{"formula": "dissociation of adsorbed HCOOH into adsorbed HCOO and H on Mo(321) with 1.2 preadsorbed ethylbenzene molecules per nm²", "case": "1.67 nm² cell, PhEt: ethylbenzene", "xc": "rev-vdW-DF2", "remark": "this method missed its lab check on clean surfaces' barriers; any barrier to entering the layer is left out", "energy of the activated complex relative to the reactant in the gas phase [eV]": -1.37}
{"formula": "a-Ga-Zn-O (cation ratio Ga:Zn = 1:1)", "case": "O atom (bonded to 1 Ga and 3 Zn; 3.73 Å from the defect) at interstitial H (charge -1; as a hydroxyl; nearest metals Ga at 2.5 Å, Ga at 2.6 Å, Zn at 2.6 Å, Zn at 2.9 Å and Zn at 3.4 Å)", "xc": "LAK on r2SCAN geometries", "remark": "such values missed their lab check; a learned potential made the glass; metals trap two of the electrons; includes a lasting rearrangement of the glass", "¹⁷O quadrupole coupling constant (C_Q) [MHz]": -2.19}
{"formula": "α-AlF3(01-12) at its fivefold site", "case": "ligand transfer F* + SiBr4 → Br* + SiFBr3, which hands Br to a top Al atom (originally bonded to 5 F), 1.92 nm² cell", "xc": "r2SCAN+rVV10", "remark": "not checked against measurements", "energy of the most stable bound configuration located relative to reactants at infinite separation [eV]": -1.25}
{"formula": "2H-MoTe2", "sg": "P6_3/mmc, #194", "case": "Ni_i center", "xc": "DD-RSH-CAM", "remark": "a lower state may be missing; this method missed its lab check on levels", "ZPL (h⁺ capture at q = +1) [eV]": 0.59, "reorganization energy for hole capture by the q = +1 defect [eV]": 0.62}
{"formula": "Hf-for-Si substitution in the near-interface region of SiO2 on polar-oriented 4H-SiC", "case": "2.5 Å into the amorphous SiO2 from interface 2, the C face, (000-1), of 4H-SiC against SiO2, at a site bonded to 1 C + 3 O", "xc": "HSE06", "remark": "one site in one model; includes a wider rearrangement of the stack; its rebonding leaves an atom further out short of a bond; this method missed its lab check; includes rebonding", "optical charge-transition level from charge -1 to -2, relative to the 4H-SiC VBM [eV]": 3.12, "ionic relaxation energy in charge state -2 after a vertical transition from charge state -1 [eV]": 0.59, "configuration coordinate displacement ΔQ for the -1/-2 transition [amu^½ Å]": 7.8}
{"formula": "MoSSe bilayer sliding from AbA BcB to AbA CaC stacking, lower layer Se-Mo-S and upper layer S-Mo-Se from the bottom", "case": "P_⊥ = 2 GPa, sites bottom → top, anions uppercase", "xc": "LDA", "remark": "the same calculation in r2SCAN+rVV10 missed its lab check", "shear domain wall width (Frenkel-Kontorova model) [nm]": 2.63}
{"formula": "beta-Ga2O3", "sg": "C2/m, #12", "case": "(Al_Ga + Hf_Ga) complex, charge state +1, at the Ga site coordinated by 6 O at 1.94–2.07 Å", "xc": "r²SCAN", "q_Bader(O) for one atom 1.2 Å from the defect center [e]": -1.39, "q_Bader(O) for one atom 1.4 Å from the defect center [e]": -1.40, "mean Bader charge on 2 O atoms at 2.4 Å from the defect centre [e]": -1.39, "mean Bader charge on 2 O atoms at 2.6 Å from the defect centre [e]": -1.31, "q_Bader(Ga) for one atom 2.8 Å from the defect center [e]": 2.00, "q_Bader(Ga) for one atom 3.0 Å from the defect center [e]": 1.92}
{"formula": "Q³ α-cristobalite SiO2(101) surface (4.9 SiOH nm⁻²)", "case": "band of the umbrella of CH3 bonded to N (6 modes per cell) at the reacting site after the step Zn-O-H* + Hf(NMe2)4 → Zn-O-Hf(NMe2)3* + HNMe2 (earlier: ZnMe2 binds at O-H and loses Me as CH4, then H2O replaces the grafted group's Me with OH, releasing CH4), in-plane cell area of 1.6 nm²", "xc": "rev-vdW-DF2", "remark": "not checked against measurements; the product may have lower forms", "out-of-plane IR intensity per cell [km/mol]": 3.2}
{"formula": "H2PO4⁻-induced splitting of In(OH)2(H2O)-OIn(OH)2(H2O) (In2O3 model cluster) at its In–O bond under aqueous conditions", "case": "microsolvated by 3 extra waters, 1 mol/L etchant, metal binds the entering ligand first", "xc": "LC-ωPBE-D3(BJ)/SMD//B3LYP-D4", "remark": "this method missed its lab check; the metal has fewer neighbors than in many solids, so may react far more easily than its film; the metal may hold too few waters; ωB97M-V's barriers on metals are below measured ones; forms with a further bridge, which can be much lower, were left out", "common logarithm of the transition-state theory (TST) rate per bond per second in 1 molar etchant at 25 °C": 5.2}
{"formula": "MgO", "case": "Hf_Mg center, net charge +1, 1 unpaired e⁻, 1E20 defects/cc, free-carrier scattering omitted", "xc": "PBEsol (partly with r2SCAN force constants) + T-matrix and Boltzmann transport", "remark": "the same calculation in r2SCAN missed its lab check on dopants that give free carriers; leaves out scattering by the defect's spin or reorientation; the force constants are rough; sensitive to a small gap between the defect's levels", "average phonon-defect scattering rate at 2 THz due to the mass difference only [ns⁻¹]": 9.9, "average phonon-defect scattering rate at 3 THz due to the mass difference only [ns⁻¹]": 400, "average phonon-defect scattering rate at 4 THz due to the mass difference only [ns⁻¹]": 200, "average phonon-defect scattering rate at 6 THz due to the mass difference only [ns⁻¹]": 46, "average phonon-defect scattering rate at 8 THz due to the mass difference only [ns⁻¹]": 25, "average phonon-defect scattering rate at 12 THz due to the mass difference only [ns⁻¹]": 20}
{"formula": "isolated Co adatom on Cu(100) with 25% Ir in the top layer", "xc": "transition-state theory on PBEsol with r2SCAN+rVV10's prefactor", "remark": "not checked against measurements; the adatom is partly embedded, or the surface buckles under it; the added element's arrangement is assumed", "Γ_hop per path in the easiest direction at 25 °C [s⁻¹]": 100, "Γ_hop per path in the easiest direction at 100 °C [s⁻¹]": 14000, "Γ_hop per path in the easiest direction at 250 °C [s⁻¹]": 3.7e+06, "Γ_hop per path in the easiest direction at 400 °C [s⁻¹]": 8.4e+07}
{"formula": "hydroxylated m-ZrO2(-111) with 4.5 bridging OH per nm²", "case": "reaction O-H* + Zr(OtBu)4 → O-Zr(OtBu)3* + tBuOH (first ligand exchange), in-plane supercell area of 1.33 nm²", "xc": "rev-vdW-DF2//r2SCAN+rVV10", "remark": "r2SCAN+rVV10 missed its lab check on barriers; the path ends above the lowest product, and the step's own rise may be far lower", "overall barrier E_b (biggest climb from any state to a downstream state, up to and including desorption) [eV]": 1.53}
{"formula": "4H-SiC", "sg": "P63mc", "case": "Ga on Si's site next to interstitial H, 4H polytype, charge 0, on the Si site with 4 C at 1.89 to 1.90 Å, atom: Ga with 1 H at 1.70 Å and 4 C at 1.92 to 2.45 Å, part of the defect", "xc": "PBEsol ΔSCF on r2SCAN geometries", "remark": "such values missed their lab check, which had only other elements", "Ga 2p core-level binding energy shift relative to substitutional Ga on the Si site in charge state -1 [eV]": 1.25}
{"formula": "elementary step N2H4* → NH2NH* + H* on NH-covered Ir(211) with 9.1 preadsorbed NH per nm²", "case": "in-plane cell area 1.09 nm²", "xc": "r2SCAN+rVV10//rev-vdW-DF2", "remark": "the same calculation in rev-vdW-DF2 missed its lab check on clean surfaces' barriers; the layer rearranges into a higher form than its reference, and a lower one may exist", "activation energy from the adsorbed reactant [eV]": 1.48, "reverse activation energy relative to the separately adsorbed products [eV]": 1.17, "TS energy shift, covered minus clean surface, gas-referenced [eV]": 1.62}
{"formula": "O-covered W(110) (2×1, 0.5 ML, threefold hollows)", "case": "band of the symmetric C-H stretch of CH3 bonded to N (one mode per cell) at the reacting site after the step SiMe3(NMe2) → SiMe3* + NMe2*, in-plane cell area of 1.1 nm²", "xc": "r2SCAN+rVV10", "remark": "not checked against measurements; the product may have lower forms", "out-of-plane IR intensity per cell [km/mol]": 5.0}
{"formula": "the reaction 2 Ni(PF3)4(g) + 9/4 [AlH(CH3)2]2(g) → Ni2Al3(s) + 3/2 Al(CH3)3(g) + 8 PF3(g) + 9/2 CH4(g)", "xc": "rev-vdW-DF2", "remark": "this method missed its lab check, putting depositions too far uphill", "ΔE_rxn (electronic) [eV]": -0.87, "ΔG at 200 °C with each gas at 1 bar [eV]": -7.72, "ΔG at 300 °C with each gas at 1 bar [eV]": -9.08, "ΔG at 400 °C with each gas at 1 bar [eV]": -10.40}